* FeAl12 (Im-3): r2SCAN density of states at the Fermi level 0.21 per eV per atom